- α-cristobalite SiO2(101) with OSi(CH3)3 and OH surface densities of 2.4 and 2.4 nm⁻², respectively, band of the rock of CH3 bonded to Si (mixed with the motion of the slab's own bonds; 4 modes per cell) at the reacting site before the step O-H* + SiMe3(NMe2) → O-SiMe3* + HNMe2, cell covering 1.6 square nanometres: DFT-PBEsol (remark: such values missed their lab check in r2SCAN+rVV10; one of several forms of this termination; less sure, as it couples to atoms that were held) harmonic wavenumber (intensity-weighted mean) 761 cm-1